Calculated properties

free-standing (101) slab of polar orthorhombic (Pca21) HfO₂ with 8 cation layers, polar axis c, with 1 × (O replaced by 2 F) on each face per 36 Å² cell by LDA on r²SCAN+rVV10 geometries (remark: not checked against measurements; includes the effect of the field from its faces' net charge; the bare film is only metastable; it may have no barrier to the lower form; only metastable) → E_sub per substitution of 2 F for one O on the pristine slab, using HF and producing H₂O (negative when energetically favoured) -3.304 eV
a free-standing (011) film of 8 cation layers cut from polar orthorhombic (Pca21) Hf0.5Zr0.5O2, polar axis c, Hf and Zr in alternate planes, with 1 × (O replaced by NH) on each face per 37 Å² cell by HSE06 on r²SCAN+rVV10 geometries (remark: not checked against measurements; includes the effect of the field from its faces' net charge; the bare film is only metastable; it may have no barrier to the lower form; only metastable) → reaction energy relative to the bare film per O replaced by NH, with NH₃ consumed and H₂O released (negative if favorable) 1.019 eV